First-principles data

At the PET-MAD-S 1.6 (machine-learned potential) level, cubic IrLaGe in P2<sub>1</sub>3, no. 198 shows an energy of formation of -0.92 eV per atom. At the r2SCAN meta-GGA level, substitutional niobium on the vanadium site in cubic Mo<sub>3</sub>V in Fm-3m, no. 225 (1 in 8) shows a substitution energy of 0.21 eV. According to HSE06 hybrid DFT, the (010) surface of W2MoVO8 in Cmmm (6.8 Å film) (remark: doubtful) has a net moment of 0.08 μB per atom. At the MS-PBEl level, the rhombohedral Ga<sub>2</sub>Ag<sub>3</sub> (0001) surface in R-3, no. 148 (10.7 Å film) shows a work function of 3.89 eV. According to BEEF-vdW, rock-salt InSe in Fm-3m has a density of states within about 0.4 eV of the Fermi level of 0.479 states/eV per atom. According to HSE06 hybrid DFT, the (001) surface of La4GeSb in P21/m (8.6 Å film) has a density of states within about 0.2 eV of the Fermi level of 1.026 states/eV per atom. At the r2SCAN meta-GGA level, Bi substituting for Si (site 1 of 3) in breyite (CaSiO3) in P-1 (1 in 6) shows a net spin moment of the cell of 1 μB and a largest spin moment on one atom of 0.316 μB. According to GAM, orthorhombic GaInNSb in Pmn2<sub>1</sub>, no. 31 (remark: doubtful: it includes the strain energy of another functional's geometry) has an energy of formation of 0.28 eV per atom.